Simulation summary

Crystal & Space group & System & Functional & Remark & Formation energy from the elements [eV atom⁻¹] \\
\hline
CGeSi$_{14}$ & P$\bar{4}$m2, #115 & - & PW91 & doubtful: it includes the strain energy of another functional's geometry & 0.1 \\
HfCu & Pm$\bar{3}$m, #221 & - & r²SCAN & - & -0.1 \\
RbK3Se2 & P6/mmm & - & GGA-PBEsol & - & -0.8 \\
Y$_3$Sc$_3$AlN$_7$ & R3m, #160 & - & GGA-PBE & - & -1.6 \\
InB$_5$N$_6$ & P$\bar{6}$m2, #187 & - & LDA & doubtful: it includes the strain energy of another functional's geometry & 0.0 \\
Mn$_7$ZnO$_{12}$ & R$\bar{3}$, #148 & - & PBE+U & - & -1.9 \\
Ba$_2$MoCrO$_6$ & I4/mmm, #139 & - & PBE+U & - & -2.7 \\
TiSnS$_4$ & - & sheet & LDA & doubtful: it includes the strain energy of another functional's geometry & -0.9 \\
L12 TaRh$_3$ & - & - & WC & - & -0.6 \\
LaLuTi2O6 & P4/mmm & - & MACE-MPA-0 (machine-learned potential) & - & -3.2 \\
Mg₄SSeTe₂ & Amm2, no. 38 & - & PET-OMAD-S (machine-learned potential) & - & -1.0 \\
Cu$_2$In$_5$ & I4/mmm, #139 & - & GGA-PBE & - & 0.1 \\
Ba3ZrNbSnO9 & Amm2 & - & GGA-PBE & - & -2.7 \\
Ge$_2$SnSiO$_8$ & Immm, #71 & - & GGA-PBEsol & - & -2.0 \\
Al$_2$PAs & R3m, #160 & - & LDA & - & -0.5 \\
Al$_2$NP & P$\bar{4}$m2, #115 & - & GGA-PBEsol & - & -0.8 \\